{"compound": "TiN", "space_group": "Fm-3m", "system": "free-standing 0.37 nm thick (111) film, 3 atomic layers, both faces Ti-terminated", "method": "DFT-r2SCAN", "remark": "magnetic here, unlike the bulk, perhaps spuriously", "N(E_F) [states/(eV atom)]": 1.12}
{"compound": "gas-phase dissociative ionization e⁻ + Ru(PhEt)(dmbd) → Ru(dmbd) + PhEt⁺ + 2 e⁻", "system": "PhEt: ethylbenzene, dmbd: 2,3-dimethylbutadiene", "method": "PBE0-D3(BJ)//ωB97X-D3(BJ)", "remark": "not checked against measurements", "thermochemical threshold at 0 K [eV]": 11.61}
{"compound": "(101) surface of α-cristobalite SiO₂ with a single-silanol density of 4.9 nm⁻²", "system": "C atom (in C4H12NOSi; bonded to 2 H, N and C; one of 2 alike) of the adsorbed product of the step O-SiH2(NEt2)* + N2O → O-SiH(NEt2)(OH)* + N2 (earlier: SiH2(NEt2)2 binds at O-H and loses NEt2 as HNEt2), coverage 0.61 per nm²", "method": "r2SCAN ΔSCF on r2SCAN+rVV10 geometries", "remark": "its lab check passed, but had no case like this; the product may have lower forms", "BE(C 1s) relative to E_vac of the surface prior to adsorption (single-line experimental calibration) [eV]": 290.97}
{"compound": "La/Sc co-substituted Sr₂TiO₄ (Ruddlesden-Popper phase, 1 La replacing Sr and 1 Sc replacing Ti in 4 f.u.)", "system": "lowest arrangement found, stress-free, space group P1, the ideal Ruddlesden-Popper cell's axes a ≤ b", "method": "DFT (LDA)", "remark": "the same calculation in PBEsol on the r2SCAN+rVV10 structure missed its lab check", "ion-clamped dielectric constant in the a direction": 4.95, "bb component of the electronic dielectric tensor": 4.97, "high-frequency relative permittivity parallel to the c axis": 4.76}
{"compound": "clean amorphous Al₂O₃ surface", "system": "intact adsorbed AlMe2Cl, coverage 0.90 per nm²", "method": "r2SCAN on r2SCAN+rVV10 geometries", "remark": "one small patch, and a learned potential made the glass; at best metastable, as a reacted form is lower", "vacuum-level shift upon adsorption (vs. the adsorbate-free surface) [eV]": -0.02}
{"compound": "gaseous InH2(OH)⁻", "system": "doublet, anion of: dihydrido(hydroxo)indium", "method": "ωB97X-D3(BJ)", "zero-point energy [eV]": 0.612, "lowest harmonic vibrational frequency [cm⁻¹]": 186, "max. harmonic vib. freq. [cm⁻¹]": 3888}
{"compound": "Si", "space_group": "Fd-3m", "system": "In on Si's site at the extrinsic stacking fault on (111), charge 0, with its carrier, as in a heavily doped crystal", "method": "r2SCAN (VASP)", "relaxation volume far from the fault [Å³]": 11.4}
{"compound": "elementary step CH₃C(CH₂)CH₂* → TMM* + H* on Mo(111) (TMM = trimethylenemethane)", "system": "tmm: trimethylenemethane", "method": "optB88-vdW//rev-vdW-DF2", "remark": "the same calculation in rev-vdW-DF2 missed its lab check", "intrinsic activation energy of the surface step, from the adsorbed reactant [eV]": 0.42}
{"compound": "N/C54-TiSi₂(131) (atomic adlayer, Si/Ti-terminated surface, a < b < c)", "system": "1.11 nm² cell", "method": "rev-vdW-DF2", "remark": "not checked against measurements; the surface itself rearranges", "average formation energy per adsorbate at a coverage of 16.3 nm⁻², relative to gas-phase N₂ [eV]": -1.17}
{"compound": "the reaction Ta(HN(CH3)2)(N(CH3)2)4N* → Ta(N(CH3)2)4N* + HN(CH3)2* on N-terminated ε-TaN(10-11)", "method": "rev-vdW-DF2", "remark": "this method missed its lab check", "intrinsic activation energy of the surface step, from the adsorbed reactant [eV]": 0.15}
{"compound": "isolated Co⁰–Y⁰ atom pair", "system": "lowest electronic state found, relative to the separate atoms", "method": "scalar-relativistic LDA", "remark": "not checked against measurements", "interaction potential at an internuclear distance of 2 Å [eV]": -5.209}
{"compound": "perovskite-type SrTiO₃ co-doped on the Ti sublattice with 1 Sc and 1 Nb per 4 formula units", "system": "lowest arrangement found, stress-free, space group P1, pseudocubic axes a ≤ b ≤ c", "method": "r2SCAN+rVV10", "remark": "this method missed its lab check; functionals disagree on how polar it is; the cell is polar, so this may be a frozen ferroelectric's response; omits the quantum motion that keeps real SrTiO3 non-polar", "wavenumber of the soft transverse optical phonon polarised along a [cm⁻¹]": 92, "soft-mode frequency along the b axis [cm⁻¹]": 92, "soft-mode frequency (E ∥ c) [cm⁻¹]": 84, "soft-mode fraction of the ionic dielectric constant along a": 0.19, "soft-mode fraction of the ionic dielectric constant along b": 0.19, "soft-mode fraction of the ionic dielectric constant along c": 0.73}